Calculated properties

## NH2/NH-terminated β-Si3N4(0001) (6.0 and 6.0 nm⁻², respectively), reaction N-SiH(NMe2)2* + NH2 → N-SiH(NMe2)(NMeCH2)* + NH3 (hydrogen abstraction by a radical; following N-H* + SiH(NMe2)3 → N-SiH(NMe2)2* + HNMe2; the grafted Si is bonded to one NH of the surface), 1.50 nm² supercell
rev-vdW-DF2//r2SCAN+rVV10 results
remark: not checked against measurements; a lower path may exist
activation energy E_a measured from the adsorbed state: -0.03 eV
transition-state energy relative to the separated reactants: -0.30 eV
reverse activation barrier E_a,r with respect to the adsorbed products: 0.72 eV
largest energy rise from any state to any later state along the reaction coordinate, including product desorption: 0.18 eV

## Si(100)-2×1 saturated with coadsorbed NH2 and H (one pair per dimer, all NH2 on one side of the row), reaction N-H* + Sn(NMe2)4 → N-Sn(NMe2)3* + HNMe2 (first ligand exchange), 1.18 nm² supercell
RPBE//r2SCAN+rVV10 results
remark: r2SCAN+rVV10 missed its lab check on barriers
activation energy E_a measured from the adsorbed state: 0.64 eV
transition-state energy relative to the separated reactants: 1.36 eV
reverse activation barrier E_a,r with respect to the adsorbed products: 0.28 eV
largest energy rise from any state to any later state along the reaction coordinate, including product desorption: 1.36 eV

## Ge(111), with one H on each top Ge atom, etch step (*Ge)2GeI2 → the surface without it + GeI2(g) (GeI2 leaving; once the site has reacted with 1 HI), 1.25 nm² cell
r2SCAN+rVV10 results
remark: this method missed its lab check on barriers; the saddle may be that of another motion
forward activation energy: 1.50 eV
maximum energy climb along the path through desorption, from any state to a later one: 2.10 eV

## Si0.5Ge0.5(100) fully covered by OH–Si–Ge–H dimers, with the adsorbates on alternating sides of the row, etch step (*Ge)2(*GeH)Si(OH) + HF(g) + HF(g) → (*Ge)(*GeH)SiF(OH) + *GeH + HF(g) (HF breaking the Si-Ge back bond, with a second HF as the proton's relay), site: Si, initial bonds: O 1.66 Å, Ge 2.39 Å, Ge 2.39 Å, Ge 2.46 Å, bond broken: 2.39 Å, cell area: 1.22 nm²
RPBE//r2SCAN+rVV10 results
remark: r2SCAN+rVV10 missed its lab check on barriers; one random arrangement of the alloy
E_a (from the adsorbed state): 1.56 eV
transition-state energy relative to the separated reactants: 0.90 eV
reverse activation barrier with respect to the adsorbed final state: 1.05 eV

## alpha-AlF3 (01-12), 6-fold coordinated site, ligand transfer F* + SiCl(CH3)3 → Cl* + SiF(CH3)3, which hands Cl to a top Al atom (originally bonded to 6 F), 1.92 nm² surface cell
r2SCAN+rVV10 results
remark: this method missed its lab check on barriers; a higher saddle may lie on the way; a lower path may exist; the barrier may be largely the molecule's release from another site
E_a from the adsorbed state: 1.95 eV
transition-state energy relative to the separated reactants: 0.80 eV
reverse barrier height referenced to the adsorbed products: 1.58 eV

## bare AlN(000-1)-2×2 surface with Al adatoms, reaction AsH3(g) → AsH2* + H* (dissociative adsorption; AsH2 goes to the Al adatom and H to the N rest atom) at an adatom and the nearest rest atom (bare Al and bare N), 1.00 nm² surface cell
r2SCAN+rVV10 results
remark: this method missed its lab check on barriers; no saddle was found; the barrier from the intact adsorbed state is unknown
ΔE‡ (from the start of the path): 0.00 eV

## α-Al2O3 (0001) surface without adsorbates, etch step COF2(g) → COF (on 1 Al and 1 O) + F (on 1 Al), with the surface's Al-Al, Al-O and Al-O parted (COF2 breaking its C-F bond), 1.37 nm² surface cell
HSE06-D3(BJ)//r2SCAN+rVV10 results
remark: not checked against measurements; a higher saddle may lie on the way; a lower path may exist
E_a (from the adsorbed state): 0.62 eV
transition-state energy relative to the separated reactants: -0.26 eV
energy barrier for the reverse reaction: 2.36 eV

## hydrogenated amorphous silicon, with 10% H (modelled as H12Si108), reaction Si-H + HCl → Si-Cl + H2 of one molecule with one Si-H bond, at the bond with the lowest transition state found
r2SCAN on r2SCAN+rVV10 geometries results
remark: barely checked against measurements; a learned potential made the glass; probably about 0.2 eV too low, to judge by coupled cluster on molecules; a higher saddle may lie on the way
barrier to reaction from the molecule's energetically most favourable state beside the bond: 1.03 eV

## 2×1-reconstructed diamond(001) surface, otherwise fully H-terminated, reaction C2H2(g) → C2H2* (addition to dangling bonds; one C atom bonds to the bare site) at a bare C atom, neighbouring C capped by H, 1.01 nm² simulation cell
ωB97M-V//r2SCAN+rVV10 with a CCSD(T) cluster correction results
remark: r2SCAN+rVV10 missed its lab check on barriers
E_a from the adsorbed state: 0.31 eV
transition-state energy relative to the separated reactants: 0.06 eV
activation energy for the back reaction: 1.48 eV

## a-SiO2 with 1.4 free OH/nm², ligand transfer O* + PF5 → O-PF4* + F*, which hands F to a top Si atom (originally bonded to 4 O), 1.45 nm² surface cell
rev-vdW-DF2//r2SCAN+rVV10 results
remark: not checked against measurements; one patch of a glass that a learned potential made; the site is in a strained three-membered ring; the surface is metastable, as it has a lower form
E_a from the adsorbed state: 0.43 eV
transition-state energy relative to the separated reactants: -0.01 eV
overall activation barrier (maximum energy increase from any state to a subsequent one): 0.43 eV

## hydroxylated rutile SnO2 (110) surface with terminal and bridging OH densities of 4.7 and 4.7 nm⁻² respectively, reaction OH* + phenol → OPh* + H2O (surface group's replacement), 1.29 nm² surface cell
rev-vdW-DF2//r2SCAN+rVV10 results
remark: not checked against measurements; sensitive to the slab's thickness
E_a from the adsorbed state: 1.14 eV
transition-state energy relative to the separated reactants: 0.37 eV
E_b,rev referenced to the adsorbed products: 0.92 eV
overall barrier height, largest energy difference between any state and a later, higher one, counting desorption: 1.14 eV

## otherwise H-covered Ge(001)-2×1, reaction B2H6(g) → BH3* + BH3(g) (dissociative adsorption; one BH3 stays on the B atom) at the two atoms of one dimer (bare Ge and bare B), 2.56 nm² cell
rev-vdW-DF2//r2SCAN+rVV10 results
remark: r2SCAN+rVV10 missed its lab check on barriers; a higher saddle may lie on the way; no saddle was found
ΔE‡ (from the start of the path): 0.58 eV

## otherwise bare GaP(110) surface, reaction C2H5* + H* → C2H6(g) (recombinative desorption) at two top atoms that face each other across a trough (Ga-C2H5 and P-H), 1.25 nm² supercell
RPBE//r2SCAN+rVV10 results
remark: r2SCAN+rVV10 missed its lab check on barriers
reaction barrier: 1.25 eV
reverse activation barrier E_a,r with respect to the adsorbed products: 1.93 eV

## bare Si(001)-2×1 surface, reaction C (second layer) + Si (top layer) → C (top layer) + Si (second layer) (direct exchange between the top two layers; the two bonded atoms swap places directly, with no adatom or vacancy to help), 2.36 nm² surface cell
RPBE//r2SCAN+rVV10 results
remark: not checked against measurements; a bare dimer is flat rather than buckled in some state; a structure isn't fully relaxed; its electronic state is in doubt; the reference surface relaxed to a lower form
energy barrier from a local minimum to a saddle point, largest along the path: 1.89 eV
reverse activation barrier, largest minimum-to-saddle rise: 2.25 eV

## hydroxylated m-HfO2(-111) (2.3 terminal OH nm⁻², 2.3 bridging OH nm⁻²), reaction O-GaMe2* + H2O → O-GaMe(OH)* + CH4 (co-reactant's ligand exchange; following O-H* + GaMe3 → O-GaMe2* + CH4; the grafted Ga is bonded to one O and one OH of the surface), 1.31 nm² supercell
rev-vdW-DF2//r2SCAN+rVV10 results
remark: r2SCAN+rVV10 missed its lab check on barriers; a higher saddle may lie on the way; the barrier may be largely the molecule's release from another site
activation energy E_a measured from the adsorbed state: 1.21 eV
transition-state energy relative to the separated reactants: -0.07 eV
reverse activation barrier E_a,r with respect to the adsorbed products: 1.79 eV

## H-terminated Ge(001)-(2×1) except at the reaction site, reaction CH3* + H* → CH4(g) (recombinative desorption) at neighbouring atoms of two dimers in one row (Ge-CH3 and Sn-H), 2.56 nm² surface cell
RPBE//r2SCAN+rVV10 results
remark: r2SCAN+rVV10 missed its lab check on barriers
activation energy barrier (E_a): 2.01 eV
E_b,rev referenced to the adsorbed products: 1.77 eV